Simulation summary

C12H13NO2 [P2_1]; r²SCAN+rVV10; ΔE_hull: 213 meV atom⁻¹; cohesive energy: 4.90 eV/atom; density: 1.35 g/cm3
RuPbAg2Cl8 [P-1]; r²SCAN+rVV10; closest Ru–Cl contact distance: 2.31 angstrom; closest Ag–Cl contact distance: 2.55 angstrom; closest Pb–Cl contact distance: 2.85 angstrom
Ca2NbN3 [Cmc21]; HSE06; calculated smallest direct band-gap energy E_g,dir: 3.91 eV; bandgap calculated with spin–orbit coupling (SOC): 3.84 eV
hafnium monosilicide (HfSi) [Cmcm]; r2SCAN; elastic stiffness C11: 247 GPa; elastic stiffness C12: 75.0 GPa; elastic stiffness C13: 135 GPa; elastic stiffness C22: 362 GPa; elastic stiffness C23: 75.6 GPa; elastic stiffness C33: 274 GPa
Bi2Sr4S [I4/mmm]; r²SCAN+rVV10; volume: 37.4 Å³ per atom
RbTlS [P3m1]; r²SCAN+rVV10; average QTAIM atomic volume of Rb: 29.7 Å3; average QTAIM atomic volume of Tl: 37.0 Å3; average QTAIM atomic volume of S: 33.1 Å3
SnTiZr2 [P4/mmm], 119Sn Mössbauer parameters; r2SCAN; δ(Sn) relative to CaSnO3 or SnO2: 1.50 mm/s; nuclear quadrupole splitting of Sn: 0.18 mm/s; principal EFG component V_zz at the Sn site: -2.15 ×10²¹ V/m²; tin electric field gradient (EFG) asymmetry parameter: 0.00
Pd2RhV2 [I4/mmm]; r²SCAN+SOC; magnetic anisotropy constant K: 0.35 MJ/m³; magnetic anisotropy energy (MAE): 0.077 meV per magnetic atom
Hf2YF11 [Ibam]; r2SCAN; cohesive energy with SOC: 6.03 eV/atom
Cs2ZnTiS4 [Fddd]; r²SCAN+rVV10; volume: 30.4 Å³ per atom
Sn2Au2Ba [I4/mmm]; r2SCAN; Sn 5p electron count per atom (filled states): 3.2; centre of gravity of the occupied Sn 5p states with respect to the Fermi energy: -2.86 eV
PdNi5B2 [Immm]; r2SCAN; elastic stiffness C11: 239 GPa; elastic stiffness C12: 182 GPa; elastic stiffness C13: 196 GPa; elastic stiffness C22: 368 GPa; elastic stiffness C23: 162 GPa; elastic stiffness C33: 293 GPa